Calculated properties

## Al$_2$SrBa$_2$As$_4$ (C2/m, no. 12)
DFT (LDA) results
cell volume per atom: 27 Å3/atom